DFT results

## clean, distorted cubic TaN(100) surface, C atom (bonded to 3 H and Si; one of 3 alike) of intact adsorbed SiHMe3, coverage 0.65 × 10¹⁴ cm⁻²
RPBE ΔSCF on r²SCAN+rVV10 geometries results
remark: its lab check passed, but had no case like this; the thin slab distorts; the surface is metastable, as it has a lower form; the slab is probably too thin, so it may be 0.4 eV off; at best metastable, as a reacted form is lower; the hole is probably overscreened in this small cell
core-level C 1s binding energy (from the Fermi level, calibrated to one measured line): 285.47 eV

## BAs (F-43m) with Ge on 6.25% of the As sites (2.3×10²¹ cm⁻³), periodic array of neutral dopants, at the undoped r2SCAN lattice, no spin-orbit coupling
HSE06 on r²SCAN geometries results
remark: this method missed its lab check
optical effective mass (undoped host with as many holes in rigid bands): 0.380 m_e
unscreened plasma energy (undoped host with as many holes in rigid bands): 2.88 eV

## c-boron nitride, Cr(i) center, uncharged defects at 1E20/cm3, 300 K, relaxation-time approx.
PBEsol (partly with r²SCAN force constants) + T-matrix and Boltzmann transport results
remark: the same calculation in r2SCAN missed its lab check; may not be converged in the phonon mesh; from a small supercell, whose images affect the defect strongly; rough, as a distortion around the defect is nearly unstable
phonon frequency (below which 50% of the heat is carried): 12 THz
phonon mean free path (below which 50% of the heat is carried): 39 nm

## Mo2C (dimolybdenum carbide) (Pbcn, #60), vacancy-assisted iron migration, on the Mo site, paired with a V_Mo, axes a < c < b
RPBE on r²SCAN geometries results
remark: not checked against measurements
solute-vacancy binding energy (positive if they attract): 0.27 eV

## β-phase Si3N4 (0001) surface functionalized with NH2 at 6.0 groups/nm² and NH at 6.0 groups/nm², etch step (*N)2(*NH)SiH + HCl(g) → (*N)2(*NH)SiCl + H2(g) (HCl replacing H), periodic slab with a lateral area of 1.50 nm²
transition-state theory on RPBE//r²SCAN+rVV10 results
remark: r2SCAN+rVV10 missed its lab check on barriers; a higher saddle may lie on the way; a proton is already shared or passed in the adsorbed state
log10 of the rate constant of crossing the barrier in s⁻¹ (from the adsorbed state, 25 °C): -15.9
log10 of the rate constant of crossing the barrier in s⁻¹ (from the adsorbed state, 250 °C): -3.3
log10 of the rate constant of crossing the barrier in s⁻¹ (from the adsorbed state, 600 °C): 3.5

## monoclinic gallium(III) oxide, (Fe(Ga) + Sn(Ga)) complex, charge +1, spin 5/2, on the Ga site with 6 O at a mean 2.00 Å and the Ga site with 6 O at a mean 2.00 Å, about C1 symmetry, nucleus: O with 2 Ga at 1.84 to 1.94 Å and 1 Fe at 1.96 Å, 1.96 Å from the atom with the most spin
r²SCAN on HSE06 geometries results
quadrupole coupling eQVzz/h of ¹⁷O: 4.24 MHz
net spin on the atom (in its Voronoi cell): 0.156 electrons

## clean Cu(100), intact adsorbed acetic acid, coverage 0.99 × 10¹⁴ cm⁻²
r²SCAN on r²SCAN+rVV10 geometries results
work function with the adsorbate: 3.68 eV

## Si-Cl bond cleavage in Si(SiH3)3-Cl (cluster model of halogen-etched Si) by aqueous OH⁻, with 4 extra explicit water molecules and 1 M etchant, via an associative route
ωB97M-V/SMD//B3LYP-D4 results
remark: this method missed its lab check; rough, as its top isn't a saddle
Gibbs energy barrier at 25 °C (largest rise from the reactants or any minimum reached first): 29.9 kJ/mol
log10 of the Eyring rate per bond in s⁻¹ (25 °C, 1 mol/L of etchant): 7.6
log10 of the second-order Eyring rate constant per bond in L mol⁻¹ s⁻¹ (25 °C, dilute limit): 7.6

## 4H-silicon carbide (P6_3mc, #186), substitutional chlorine impurity at the carbon site neighboring a substitutional vanadium impurity at the silicon site, 4H polytype, charge -1, spin 3/2, on the hexagonal site of C and the hexagonal site of Si, about Cs symmetry, nucleus: V with 3 C at 1.99 to 2.00 Å and 1 Cl at 2.34 Å, part of the defect and with the most spin
PBEsol on HSE06 geometries results
remark: transition-metal guests' couplings missed their lab check; the orbital term is left out, and may be large
isotropic ⁵¹V hyperfine coupling a: 61.2 MHz
axial ⁵¹V hyperfine coupling b (A∥ = a + 2b): 37.5 MHz

## aqueous equilibrium [Ce(H2O)8]³⁺ + C4H4O4²⁻ ⇌ [Ce(C4H4O4)(H2O)8]⁺, ligand, in any protonation state: succinate
r²SCAN-D4/SMD//B3LYP-D4 with no outer waters results
remark: the same calculation in ωB97M-V/SMD missed its lab check; the method's mean absolute error on like measurements is 10.1 log units; Ce's f orbital was held fixed, which can move it by several kJ/mol
log10 of the binding constant at 25 °C: 16.4

## amorphous Al2O3 with 7.2 F per nm², ligand transfer F* + Zn(CH3)2 → CH3* + ZnF(CH3), which hands CH3 to a top Al atom (originally bonded to 2 O and 2 F), 1.11 nm² cell
r²SCAN+rVV10 results
remark: one patch of a glass that a learned potential made; the surface is metastable, as it has a lower form
length of the new C-Al bond in the product: 1.92 Å

## interstitially dissolved Cl in the subsurface region of Ti5Si3(0001) terminated by Si and Ti, Cl: 2.1 at./nm², strongest-binding site ≤ 2.15 Å deep
rev-vdW-DF2 results
remark: this method missed its lab check on pure metals; run without spin, though it may be magnetic
absorption energy (Cl taken from gaseous HCl minus ½ H2, negative if exothermic): -0.77 eV
energy relative to Cl on the surface: 2.05 eV